DFT results

According to r²SCAN+rVV10, La3AsNS in P21/m has a 4p orbital population per As atom (occupied states) of 3.8, an occupied As 4p band centre relative to EF of -2.32 eV, a 2p orbital population per N atom (occupied states) of 3.8, an occupied N 2p band centre relative to EF of -2.71 eV, a 3p orbital population per S atom (occupied states) of 4.6 and an occupied S 3p band centre relative to EF of -4.43 eV. According to r²SCAN with spin–orbit coupling, CaAgPO₄ in Cmcm has a valence-band spin splitting of 0.00 meV, a valence-band spin-splitting constant of 0.00 eV Å, a spin-orbit-induced spin splitting in the conduction band of 0.00 meV and a coefficient α of the linear-in-k spin splitting in the conduction band of 0.00 eV Å. According to r2SCAN, tin-119 Mössbauer spectra of Eu₂SnO₄ in Pbam has a Sn IS vs. CaSnO₃ or SnO₂ of 0.58 mm/s, an electric quadrupole splitting at the tin nucleus of 1.15 mm/s, an electric field gradient (EFG) Vzz at tin nuclei of -12.4 ×10²¹ V/m² and an EFG asymmetry (Sn) of 0.87. According to r²SCAN+U, Sr₂MnAlO₆ in Fm-3m has a CIELAB lightness of 40, an a* (CIELAB colour) of -1, a b* (CIELAB color) of -13 and a metric chroma C*ab of 13. At the r2SCAN level, Sc4Ru2PdIn in R-3m shows an electric field gradient (EFG) Vzz at ruthenium nuclei of -1.10 ×10²¹ V/m², an EFG asymmetry (Ru) of 0.00, a Ru quadrupolar coupling constant CQ (absolute value) of 12.3 MHz, a highest-frequency Ru NQR line of 3.68 MHz, an electric field gradient (EFG) Vzz at palladium nuclei of 1.59 ×10²¹ V/m² and an EFG asymmetry (Pd) of 0.00. At the r2SCAN level, K₂SrVB₅O₁₂ in P2₁ shows a me* (DOS) of 23 m₀, a Nc at 300 K of 2.8e+21 cm⁻³, an energy offset of the second conduction band from the first of 0.00 eV, an effective mass of a hole (m*h) of 31 m₀, a hole DOS mass mdh of 18 m₀ and a NV (300 K) of 1.9e+21 cm⁻³. According to r2SCAN, MgNi₂P₂ in I4/mmm has a formation energy per atom of -0.59 eV per atom. At the r2SCAN level, Sr₂IrGa₆ in P-3m1 shows a mean atomic volume of 20.2 Å3/atom. At the r²SCAN+rVV10 level, Cs₃Y₂ZrTe₆ in C2/m shows a minimum Zr–Te interatomic distance of 2.99 Å, a minimum Y–Te interatomic distance of 3.08 Å and a minimum Cs–Te interatomic distance of 3.74 Å. According to HSE06, SrLaAgTeS2 in Cmcm has a calculated lowest direct bandgap of 1.85 eV, a bandgap calculated with spin–orbit coupling (SOC) of 1.78 eV and a calculated Eg^dir (with SOC) of 1.78 eV. At the r²SCAN+rVV10 level, Na₃Ca₂PaTe₆ in C2/m shows a mean Bader charge on sodium atoms of 0.85 e, a mean Bader charge on calcium atoms of 1.46 e, a mean Bader charge on protactinium atoms of 1.96 e and a mean Bader charge on tellurium atoms of -1.24 e. At the r2SCAN level, YHf2N3 in Immm shows a density of states at the Fermi energy including spin-orbit interaction of 0.25 per eV per atom and an E_coh (SOC) of 6.98 eV per atom. At the r2SCAN level, Y₂CuAgSn₂ in Pm shows a formation energy per atom of -0.64 eV per atom. At the r²SCAN+U+rVV10 level, C₂H₂₀CuLi₂N₆O₂₂P₆ in P-1 shows a formation energy per atom of -1.41 eV per atom. According to r2SCAN, PdAuGe₂ in P-3m1 has a spectral width of the indefinite-permittivity range of 0.00 eV and a mean ε2 over 800–2500 nm (interband only, no Drude term) of 42. At the r2SCAN level, PdU₂S₄ in Fdd2 shows a hole effective mass along the a axis of 2.3 m₀, a b-axis hole mass mh,b of 2.7 m₀ and a mh* (∥ c) of 3.7 m₀. At the HSE06 level, K3InBr4 in I4/mmm shows a calculated lowest direct bandgap of 3.00 eV and a bandgap calculated with spin–orbit coupling (SOC) of 2.90 eV. According to r2SCAN, Sc₅AsSe₄ in Immm has a real dielectric function ε1(633 nm) of -0.54 and an optical dielectric constant (imaginary part, 633 nm) of 2.6. At the r2SCAN level, La₂Ir₄AlGe₃ in P-4m2 shows a Drude plasma frequency of 3.77 eV, an rms Fermi velocity ⟨v_F²⟩^(1/2) of 3.97 ×10⁵ m/s, an electrical resistivity times electron MFP of 15.0 ×10⁻¹⁶ Ω m², a minimum plasma energy ħω_p of 2.71 eV, a largest principal plasma frequency of 4.20 eV and an electrical resistivity times electron mean free path (ρ·λ) for transport along the best axis of 12.4 ×10⁻¹⁶ Ω m². At the r²SCAN shifted to the HSE06 gap level, NaAgMgF4 in Imma shows a long-wavelength index of refraction of 1.46, an ε_inf of 2.12, a refractive index n (λ = 589 nm) of 1.47, a double refraction at long wavelengths of 0.012, a birefringence at a wavelength of 589 nm of 0.013 and an Abbe no. of 57. At the r²SCAN+rVV10 level, CsAgZnCl₄ in P2₁/m shows a formation energy per atom of -1.51 eV per atom. According to r2SCAN, AgCu2HS2O10 in C2/m has an energy above the ground-state hull of 72 meV/atom, an E_coh of 3.94 eV per atom and a mass per unit volume of 4.30 g/cm³. According to r2SCAN, BaAg6Sn6 in Immm has a ρλ along the worst axis of 21.2 ×10⁻¹⁶ Ω m². At the r2SCAN level, Ag2Ga3Al4 in C2/m shows a 3p orbital population per Al atom (occupied states) of 2.1 and an occupied Al 3p band centre relative to EF of -4.62 eV.